DFT results

Q: What does r²SCAN+U give for LiV2O4 [R-3m]?
A: The log moment slope with log volume is 0.23 and the hydrostatic bulk modulus is 144 GPa.

Task: estimate the HSE06 result for Rb3Li2PdF9 [P-3m1].
Answer: calculated least direct gap 3.92 eV and calculated band gap with spin-orbit coupling 3.82 eV

Task: estimate the r²SCAN+U result for Eu2FeSbO6 [C2/m].
Answer: mean Bader basin volume (Eu) 16.4 Å³, mean Bader basin volume (Fe) 8.9 Å³, mean Bader basin volume (Sb) 8.6 Å³ and mean Bader basin volume (O) 12.7 Å³

Q: What does r2SCAN give for Y2Mg3Fe2 [Cmmm]?
A: The volume is 22.6 Å³ per atom.

Q: What does r2SCAN give for Rh2Cm5O12 [C2/m]?
A: The formation energy with spin-orbit coupling is -2.678 eV/atom and the states at Fermi level with spin-orbit coupling is 0.41 per eV per atom.

Q: What does r2SCAN give for La8CoAg2 [C2/m]?
A: The mean Bader basin volume (La) is 33.6 Å³, the mean Bader basin volume (Co) is 25.1 Å³ and the mean Bader basin volume (Ag) is 33.8 Å³.

Task: estimate the r2SCAN result for TlBa2PaO6 [C2/m].
Answer: field gradient Vzz (Pa) -8.18 ×10²¹ V/m² and field gradient's asymmetry (Pa) 0.85

Q: What does r2SCAN give for FeRh2Ir [Cmmm]?
A: The net moment is 0.00 μB per atom.